Calculated properties

crystal, system, method, remark, result
a-InGaZnO4, "Zn atom (neighbours O at 1.95, 1.95, 1.98 and 2.00 Å; nearest metal Zn at 2.93 Å; 4.25 Å from the defect) at an O vacancy (charge +1; the missing O was bonded to 2 Ga and 2 Zn; nearest metals Ga at 1.6 Å, Zn at 1.9 Å, Zn at 2.4 Å, Ga at 2.4 Å and Zn at 3.5 Å)", HSE06 on r²SCAN geometries, a learned potential made the glass; this form is never the stable one in HSE06, integrated s spin density within the atom's PAW sphere 0.002 electrons; p component of the local spin magnetization in the PAW sphere 0.004 electrons; on-site d spin population (PAW sphere) 0.002 electrons
the aqueous cleavage of the Si-O bond of Si(OH)3-OSi(OH)3 (a cluster model of SiO2) by OH⁻, "2 further explicit waters, etchant at 1 mol/L, associative path", ωB97M-V/SMD//B3LYP-D4, this method missed its lab check, "reactant complex (RC) electronic energy relative to infinitely separated reactants -115.9 kJ/mol; ΔEel(separated reactants → TS1, Si–O formation + H transfer) -71.4 kJ/mol; electronic energy of the adduct intermediate relative to the separated reactants -97.9 kJ/mol; electronic energy change from the isolated reactants to transition state 2 (Si-O bond dissociation) -75.3 kJ/mol; relative electronic energy of the product complex (separated reactants set to zero) -103.8 kJ/mol"
"Br-substituted hydroxylated hexagonal La2O3(0001) (rearranged OH termination, 10.0 OH replaced per nm²)", "reaction OH(surface) + 1/2 Br2(g) → Br(surface) + 1/2 O2(g) + 1/2 H2(g), 1.20 nm² cell", RPBE//r²SCAN+rVV10, "not checked against measurements; a rebuilt layer, which a real surface needn't reach", mean reaction energy between zero coverage and this coverage 1.04 eV
intermediate of the gas-phase reaction Mo(MeCp)(CO)2(NO) + Si(NH2)4 → Mo(NH2)(CO)2(NO) + Si(NH2)3(cyclo[C(CH3)CHCHCHCH]), "singlet, with both the old and the new bonds; second reactant: a molecular model of an amino group; surface modeled: silicon nitride", ωB97X-D3(BJ), -, Mo-C bond length (bond that breaks during the reaction) 2.48 angstrom; Mayer bond order for the molybdenum–carbon bond that undergoes cleavage in the reaction 0.78; Si-N bond length (bond that breaks during the reaction) 1.99 angstrom; Mayer bond order for the silicon–nitrogen bond that undergoes cleavage in the reaction 0.73; Mo–N distance (bond formed in the reaction) 2.20 angstrom; Mayer bond order of the new Mo–N bond made by the reaction 0.52
Al_Ti defect at a depth of 0.6 Å in Si/Ti-terminated C54-TiSi2(131), axes a < b < c, BEEF-vdW on rescaled rev-vdW-DF2 geometries, the same calculation in rev-vdW-DF2 missed its lab check on pure metals, formation energy of substitutional Al on the Ti site (referenced to the elemental solids) 2.01 eV; segregation energy relative to the equivalent site 4.6 Å below the surface (negative if this site is favored) -0.65 eV
gas-phase dissociative electron attachment e⁻ + isoprene → CH2CHCCH2⁻ + CH3, "parent molecule: 2-methyl-1,3-butadiene", PBE0-D3(BJ)//ωB97X-D3(BJ), not checked against measurements, 0 K thermochemical limit for the reaction 3.15 eV
the Σ17 (410)[001] symmetric tilt grain boundary in fcc Cu, -, DFT-r2SCAN, -, distance from the centre of the largest interstitial void to the nearest atomic nucleus 2.03 angstrom
amorphous In-Ga-Zn-O (In:Ga:Zn = 2:1:2), "Zn atom (bonded to 4 O; 3.52 Å from the defect) at interstitial H (charge -1; as H on metal; nearest metals Ga at 1.7 Å, In at 1.9 Å, In at 3.0 Å, Ga at 3.0 Å and In at 3.2 Å)", HSE06 on r²SCAN geometries, such values missed their lab check; a learned potential made the glass; usually not the lowest form at this charge, ⁶⁷Zn quadrupole coupling constant (C_Q) 18.2 MHz